According to PET-OMat-S (machine-learned potential), a 2D slab of Ga₂TeSe (remark: doubtful: it includes the strain energy of another functional's geometry) has a ΔH_f of -0.4 eV per atom.
At the DFT (LDA) level, In₃GaTe₂SeS in P3m1 (2 + 2 superlattice) (remark: doubtful: it includes the strain energy of another functional's geometry) shows a ΔH_f of -0.4 eV per atom.
According to MS2, Hf₅Ti₅Nb₂ in Pm (1 + 1 superlattice) (remark: doubtful: it includes the strain energy of another functional's geometry) has a ΔH_f of 0.1 eV per atom.
At the SevenNet-0+D3(BJ) (machine-learned potential) level, GaBP₂O₈ in P4̄ (2 + 2 superlattice) shows a ΔH_f of -2.2 eV per atom.
According to DFT-r2SCAN, ZrWSn2Se8 in C2/m has a ΔH_f of -0.6 eV per atom.
According to DFT-r2SCAN, CsLaHfZrO6 in Cm (1 + 1 superlattice) has a ΔH_f of -3.4 eV per atom.
At the PET-MAD-S 1.6 (machine-learned potential) level, CuAgIn5Sn in P4mm (2 + 2 superlattice) shows a ΔH_f of 0.1 eV per atom.
At the revTPSS level, Zr₃O in P6₃22 (remark: doubtful: it includes the strain energy of another functional's geometry) shows a ΔH_f of -1.5 eV per atom.
At the revTPSS level, Ti2Mo2CN in Imm2 (remark: doubtful: it includes the strain energy of another functional's geometry) shows a ΔH_f of -0.6 eV per atom.
At the RPBE level, TaTiNb₂C₂ in P3m1 (2 + 2 superlattice) (remark: doubtful: it includes the strain energy of another functional's geometry) shows a ΔH_f of -0.6 eV per atom.
At the DFT-PBE level, GaSbAl₂N₂As₂ in P3m1 (2 + 2 superlattice) shows a ΔH_f of 0.0 eV per atom.
At the DFT-PBE level, MgCd₃Se₂S₂ in P4̄2m (2 + 2 superlattice) shows a ΔH_f of -0.8 eV per atom.
At the rev-vdW-DF2 level, a sheet of ScBiSe2Te (remark: doubtful: it includes the strain energy of another functional's geometry) shows a ΔH_f of -0.8 eV per atom.
At the PET-OMAD-S+D3(BJ) (machine-learned potential) level, Cd₃ZnTeSSe₂ in Pm (2 + 2 superlattice) (remark: doubtful: the cells may differ in a second way, such as a distortion that only some of them made, so their differences needn't come from the stated change) shows a ΔH_f of -0.5 eV per atom.
At the DFT-PBE level, Ni2PtSi in Pmm2 shows a ΔH_f of -0.3 eV per atom.
According to TPSS, PbSiSn₂ in R3m (remark: doubtful: it includes the strain energy of another functional's geometry) has a ΔH_f of 0.3 eV per atom.
According to DFT-PBEsol, MgCdHg₄Se₆ in C2 (1 + 1 superlattice) has a ΔH_f of -0.4 eV per atom.
At the PET-OMAD-S (machine-learned potential) level, CdHgZn₂S₂Se₂ in P3m1 (3 + 3 superlattice) shows a ΔH_f of -0.6 eV per atom.
At the rSCAN level, a sheet of TaS2 (remark: doubtful: it includes the strain energy of another functional's geometry) shows a ΔH_f of -1.2 eV per atom.
At the r2SCAN+rVV10 level, LaPtSi in I4₁md (remark: doubtful: it includes the strain energy of another functional's geometry) shows a ΔH_f of -1.3 eV per atom.
When LaAlO3 (R-3c) is measured, the formation enthalpy is -1801.6 kJ/mol (perovskite, 298 K). At the BLYP level, rhombohedral lanthanum aluminum oxide shows a ΔH_f of -3.5 eV per atom.
At the DFT-PBE level, Nb2PSbS2 in Cm shows a ΔH_f of -0.7 eV per atom.
Experimentally, PdSi (Pnma) has a formation enthalpy of -54 kJ/mol. According to DFT-PBEsol, MnP-type palladium monosilicide has a ΔH_f of -0.6 eV per atom.
According to DFT-PBE, Pd₄BiAs₂PBr₄ in P1 (2 + 2 superlattice) has a ΔH_f of -0.2 eV per atom.